Calculated properties

InGaZnO4 in a low-density amorphous state at 4.75 g/cm³, O atom (bonded to 1 Ga and 2 Zn at 1.85 to 1.95 Å), defect-free, quenched sample 8 by LAK on r2SCAN geometries (remark: such values missed their lab check; a learned potential made the glass) => ¹⁷O quadrupolar coupling constant C_Q 4.40 MHz
gaseous V(SH), name: (sulfanyl)vanadium by ωB97M-V//ωB97X-D3(BJ) (remark: not checked against measurements) => IE_v 7.04 eV, adiabatic ionisation potential (AIP) 7.00 eV, EA_adiab 1.02 eV
cubic ZnTe (zinc telluride) (F-43m), 90° Lomer dislocation, Burgers vector 1/2⟨110⟩, line along ⟨110⟩, glide plane (001), lowest core structure found, dipole array with cores 21 Å apart by HSE06 on r2SCAN geometries (remark: this method missed its lab check; the crystal between the cell's cores is strongly sheared) => highest occupied level relative to the bulk VBM, over both cores (bulk band gap 2.24 eV) 0.92 eV, lowest unoccupied state above the bulk valence band maximum, over both dislocation cores, for a bulk band gap of 2.24 eV 1.42 eV
polar o-phase (Pca21) Hf0.5Zr0.5O2 (011) film with 8 layers of metal ions and vacuum on both sides, polar axis c, Hf and Zr in alternate planes, with 2 × (O replaced by 2 F) on each face per 37 Å² cell by r2SCAN on r2SCAN+rVV10 geometries (remark: not checked against measurements) => energy of the parent bulk crystal relative to the bulk monoclinic (P21/c) phase 54.6 meV per cation, difference in vacuum energy level, positively poled face minus negatively poled face -1.66 eV
Rh(111) with 1.0 Br per nm² on its terrace, etch step *RhBr2 + *Br → RhBr3(g) (the Rh is an adatom, and takes Br from the terrace), 0.99 nm² cell by RPBE//r2SCAN+rVV10 (remark: not checked against measurements; its electronic state is in doubt; r2SCAN+rVV10's magnetism here may be an artefact) => reaction energy to the adsorbed product in its most stable configuration found 0.21 eV
polar o-phase (Pca21) HfO2 (001) film with 3 layers of metal ions and vacuum on both sides, polar axis c, 1×2 cell, with 1 × (O²⁻ added on the positive face and O²⁻ taken off on the negative face) per 52 Å² cell by HSE06 on r2SCAN+rVV10 geometries (remark: not checked against measurements; it may have no barrier to the lower form; only metastable) => specific surface energy (mean of both faces) 1.94 J/m^2, ΔE vs. bulk monoclinic (P21/c) 1130.4 meV per cation, energy change relative to the bare film per pair of surface charges added (negative = favorable) -2.149 eV, difference in vacuum energy level, positively poled face minus negatively poled face 0.84 eV, shift in bulk-based ionization potential from the bare-slab value (averaged over both surfaces) 0.62 eV
Ru(0001), with a quarter layer of O in hcp hollows (2×2), surface Ru atom (bonded to H and 9 Ru; 1.3 Å below the adsorbate-free surface's top heavy atom) beside the adsorbed product of the step Ti(NMe2)4 → Ti(NMe2)3* + NMe2*, coverage 0.99 per nm² by r2SCAN ΔSCF on r2SCAN+rVV10 geometries (remark: its lab check passed, but had no case like this; the product may have lower forms) => Ru 3d5/2 binding energy (referenced to the Fermi level, calibrated to one measured line) 279.63 eV, ΔEB(Ru 3d5/2) relative to the substrate line -0.36 eV, Ru 3d5/2 core-level shift excluding final-state screening, relative to the same line of the substrate -0.34 eV, ΔBE_final(Ru 3d5/2) vs. substrate peak -0.02 eV
hexagonal LuRhSn (P-62m), r2SCAN structure by HSE06 + Boltzmann transport with a constant relaxation time (remark: the same calculation in r2SCAN missed its lab check on Hall coefficients for a constant mean free path) => ordinary RH at 295 K (H ∥ a, low-field limit, negative if electron-like) 2.35 ×10⁻¹⁰ m³/C, ordinary part of the weak-field Hall coefficient at 295 K for H//c (RH < 0 if electron-like) 9.27 ×10⁻¹⁰ m³/C, direction-averaged ordinary low-field Hall coefficient RH at 295 K (negative for electrons) 4.66 ×10⁻¹⁰ m³/C
vitreous Ta2O5, one H2 molecule, at one cell's bottleneck, in a ring of 6 Ta and 6 O atoms, centred 1.74 Å from the nearest atom of the undisturbed glass, closest contact H to O 2.11 Å, at the transition state by r2SCAN+rVV10 (remark: a learned potential made the glass; bonds of the glass change) => rigid-host harmonic ω_max of the guest 4460 1/cm, 2nd highest guest harmonic frequency in the frozen-host approximation 790 1/cm, harmonic wavenumber ν̃ of the 3rd highest guest mode in a rigid glass matrix 760 1/cm, 4th highest harmonic vibrational wavenumber of the guest in the rigid glass 480 1/cm, 5th highest harmonic vibrational wavenumber of the guest in the rigid glass 250 1/cm
the aqueous cleavage of the Ge-Sn bond of Ge(OH)3-SnH3 (a cluster model of GeSn) by HF, 3 further explicit waters, etchant at 1 mol/L, associative path by ωB97M-V/SMD//B3LYP-D4 (remark: this method missed its lab check) => relative electronic energy of the pre-reactive complex (separated reactants set to zero) -37.8 kJ mol⁻¹, electronic energy of transition state 1 (germanium–fluorine bond formation) referenced to the infinitely separated reactants -8.8 kJ mol⁻¹, first-intermediate (adduct) electronic energy relative to the free reactants -17.8 kJ mol⁻¹, relative electronic energy of the second intermediate (bond cleaved, new group at the center, separated reactants set to zero) 64.1 kJ mol⁻¹, electronic energy of the third transition state (hydrogen transfer) with respect to the separated reactants 86.2 kJ mol⁻¹, relative electronic energy of the product complex (separated reactants set to zero) -21.0 kJ mol⁻¹
clean Si(100)-p(2×2) surface with asymmetric dimers, surface Si atom (bonded to 4 Si, and to Hf of the adsorbate; 1.6 Å below the adsorbate-free surface's top heavy atom) beside reacted HfCl4 (split into Cl2Hf (on Si) and 2 × Cl (on Si)), coverage 0.85 per nm² by PBEsol ΔSCF on r2SCAN+rVV10 geometries (remark: its lab check passed, but had no case like this; other products may be lower) => Si 2p3/2 binding energy (referenced to the vacuum level of the adsorbate-free surface, calibrated to one measured line) 104.35 eV, ΔEB(Si 2p3/2) relative to the substrate line 0.01 eV
HfSiO4 (I41/amd), vacancy of Si, net spin 1 μB at charge -1 and 2 μB at charge -2, in a metastable form at charge -2 by HSE06 (remark: one charge is never the lowest (negative U)) => (1-/2-) level relative to the valence band maximum 6.14 eV, (1-/2-) level's depth below the conduction band minimum 1.10 eV
additional Ru atom in F-doped silica glass (SiOF) with 7% F, charge +3, Fermi level at mid-gap, mean over cells' lowest sites by HSE06 on r2SCAN geometries (remark: not checked against measurements; the glass is a bond-switching model) => solution energy relative to a free Ru atom 4.64 eV
cubic Cu (copper) (Fm-3m), Pt solute substituting for Cu at the 60° dislocation with Burgers vector 1/2⟨110⟩, Burgers vector 1/2⟨110⟩, line along ⟨110⟩, glide plane (111), one defect per 7.6 Å of line by GGA-PBEsol (remark: the same calculation in r2SCAN missed its lab check) => binding energy to the dislocation (positive = attractive) 0.15 eV
bare cobalt(0001), reaction Hf(NMe2)4 → C8H23HfN4* + H* (by C-H scission; Hf(NMe2)4 = tetrakis(dimethylamido)hafnium) at a full inhibitor layer of acetic acid (bound by AcOH → C2H3O2* + ½ H2; 6.8 per nm²), 1.47 nm² cell by r2SCAN+rVV10 (remark: not checked against measurements; a product has no bond to the surface, and might desorb; the inhibitors move aside, over an unknown barrier) => ΔE, separated reactants → adsorbed products 0.73 eV
adsorbed NH2 on the Mo–Si-terminated t-MoSi2(110) surface (t = tetragonal) by rev-vdW-DF2 (remark: this method missed its lab check) => formation energy relative to NH3(g) and H2(g) -0.89 eV
orthorhombic Ca3Hf2O7 (Cmc21) by GGA-PBEsol (remark: not checked against measurements) => ε(0) (at 0 K) 21.9
amorphous indium gallium zinc oxide with an atomic ratio of In:Ga:Zn = 10:1:1, O atom (bonded to 2 In and 1 Ga; 2.94 Å from the defect) at an O vacancy holding one H (charge -1; as H on metal; the missing O was bonded to 3 In; nearest metals Ga at 1.6 Å, In at 2.1 Å, In at 2.1 Å, In at 2.2 Å and In at 3.9 Å) by r²SCAN (remark: not checked against measurements; a learned potential made the glass; it may ionize in a larger cell; metals trap two of the electrons, and in HSE06 such forms are almost never as stable as charge +1; without the cell's charged background, about 0.2 eV higher per unit of positive charge; with the core hole its sign may differ) => initial-state contribution to the O 1s binding energy shift from the average over O atoms in the defect-free film 0.03 eV, initial-state oxygen 1s core-electron binding energy minus that of the same atom without the defect 0.09 eV
free-standing 2H-MoTe2 monolayer with Pt at the Te site by HSE06 (remark: a hybrid suits the metal reservoir poorly; a lower bound, as the guest's own compounds aren't counted; not checked against measurements) => formation energy of the neutral defect, Mo-rich, relative to face-centred cubic Pt 1.70 eV, formation energy of the neutral defect, Te-rich, relative to face-centred cubic Pt 2.20 eV
CH2CC* dissociation to CHCC* + H* on the RhAl(110) surface exposing both Al and Rh by RPBE//rev-vdW-DF2 (remark: not checked against measurements) => ΔrE for separately adsorbed species 0.51 eV
gas-phase ion-pair formation e⁻ + AsH2(NHMe) → AsH2⁻ + NHMe⁺ (rearranged) + e⁻ by ωB97M-V//ωB97X-D3(BJ) (remark: not checked against measurements) => reaction threshold energy from thermochemistry at 0 K 7.24 eV
Li and Ti co-doped wurtzite AlN (4.17% and 8.33% of cation sites, respectively), stress-free, one quasi-random Al42Ti4Li2N48 cell, single domain by GGA-PBEsol (remark: not checked against measurements) => elastic constant C11 340 GPa, elastic constant C12 132 GPa, elastic constant C13 113 GPa, elastic constant C33 297 GPa, elastic constant C44 102 GPa
zinc-blende phase of Al0.67Sc0.33N in which beryllium substitutes for 8.33% of the cations and oxygen for 8.33% of the anions, stress-free, one quasi-random Al28Sc16Be4N44O4 cell by GGA-PBEsol (remark: the same calculation in HSE06 missed its lab check) => theoretical band gap (counting any defect levels) 2.65 eV
the reaction MoO2Cl2* + Al* → MoO2Cl* + AlCl* on Mo(110) by harmonic transition-state theory on optB88-vdW//rev-vdW-DF2 (remark: the same calculation in rev-vdW-DF2 missed its lab check on barriers; the barrier may be too low, as DFT didn't follow the whole path) => log10(kf/s⁻¹) at 200 °C, per site at unit coverages 4.9, log10(kf/s⁻¹) at 300 °C, per site at unit coverages 6.3, log10(kf/s⁻¹) at 400 °C, per site at unit coverages 7.2, 300 °C reverse rate constant per site at unit coverages, log10(k/s⁻¹) 4.6
tetragonal BaZn2Sn2 (P4/nmm), r2SCAN structure by r²SCAN => G/A (ballistic) across (001) 0.114 ×10¹⁵ S/m², G/A (ballistic) across (100) 0.400 ×10¹⁵ S/m², G/A (ballistic) across (110) 0.360 ×10¹⁵ S/m², G/A (ballistic) across (101) 0.377 ×10¹⁵ S/m², G/A (ballistic) across (111) 0.349 ×10¹⁵ S/m²
the aqueous reaction CH3C(O)OOH + H16Si10 (SMILES [SiH2]1[SiH]2[SiH2][SiH]3[SiH2][SiH]1[SiH2][SiH]([SiH2]2)[SiH2]3) → CH3COOH + H16OSi10 (SMILES O[SiH]1[SiH]2[SiH2][SiH]3[SiH2][SiH]([SiH2]2)[SiH2][SiH]1[SiH2]3), undissociated molecules at 1 mol/L in pure water, no explicit solvent by r2SCAN-D4/SMD//B3LYP-D4 (remark: checked against only a few measurements) => ΔG_rxn at 25 °C -391.3 kJ mol⁻¹
dimerized Si0.5Ge0.5(100)-(2×1) with all dimer atoms singly capped by hydrogen, etch step (*GeH)(*Si)2SiF + HF(g) + H2O(g) → (*Si)2SiF2 + *GeH2 + H2O(g) (HF breaking the Si-Ge dimer bond, with H2O as the proton's relay), at the Si that starts bonded to F at 1.62, Si at 2.35, Si at 2.36 and Ge at 2.46 Å, whose 2.46 Å bond breaks, 1.22 nm² cell by r2SCAN+rVV10 (remark: this method missed its lab check on barriers; one random arrangement of the alloy) => activation barrier relative to the adsorbed reactants 0.79 eV, transition-state energy relative to the separated reactants -0.08 eV, reverse activation energy relative to the adsorbed products 1.65 eV, overall reaction barrier, taken as the greatest climb from any state to a later one on the energy profile including desorption 0.79 eV
the reaction HI* → H* + I* on Al-terminated θ-CuAl2(001) precovered with 10.9 F per nm², 1.46 nm² cell by harmonic transition-state theory on optB88-vdW//rev-vdW-DF2 (remark: the same calculation in rev-vdW-DF2 missed its lab check on clean surfaces' barriers; the surface itself rearranges; the layer rearranges into a lower form than its reference; the layer has a lower arrangement that the search missed; counts from the reactant's rearranged layer; the top may be too high, as its layer is in a higher form than the reactant's; the search may have missed a lower arrangement of the layer; may include a further rebuilding of the surface; only an estimate, as no saddle converged) => log10 of the rate constant of the forward reaction in s⁻¹ at 200 °C 12.9, log10 of the rate constant of the forward reaction in s⁻¹ at 300 °C 12.7, log10 of the rate constant of the forward reaction in s⁻¹ at 400 °C 12.6
gas-phase dissociation Mo(NtBu)2Me → Mo(NtBu)2 + CH3 by PBE0-D3(BJ)//ωB97X-D3(BJ) (remark: not checked against measurements; a ground state's spin is unsure) => bond dissociation energy D_0 2.90 eV
free-standing (001) nanosheet of β-Ga2O3 (C2/m) containing 4 layers of cations, indexed on a 12.2 × 3.0 × 5.8 Å cell, bare by one-shot HSE06 on r2SCAN+rVV10 orbitals and geometries (remark: not checked against measurements; it may have no barrier to the lower form; only metastable; the k-mesh can miss a band edge) => ionization energy of the surface with the higher vacuum level 9.25 eV, depth of the valence band maximum below the lower of the two surface vacuum levels 7.83 eV, electron affinity of the surface with the higher vacuum level 6.48 eV, electron affinity of the surface with the lower vacuum level 5.06 eV, theoretical band gap (counting any surface states) 2.77 eV
CO2 adsorbed on Co/Si-terminated CoSi2(110) by optB88-vdW//rev-vdW-DF2 (remark: the same calculation in rev-vdW-DF2 missed its lab check on binding energies) => adsorption Gibbs free energy ΔG_ads(T, p) at T = 200 °C and p = 10 Pa, harmonic approximation 0.57 eV, adsorption Gibbs free energy ΔG_ads(T, p) at T = 300 °C and p = 10 Pa, harmonic approximation 0.83 eV, adsorption Gibbs free energy ΔG_ads(T, p) at T = 400 °C and p = 10 Pa, harmonic approximation 1.08 eV
gas-phase dissociation C2F5CH2OH⁻ (in loosely held pieces) → CF3CF2CH2⁻ (much stretched) + OH, parent molecule: 2,2,3,3,3-pentafluoro-1-propanol by ωB97M-V//ωB97X-D3(BJ) (remark: not checked against measurements) => fragmentation energy at 0 K 2.47 eV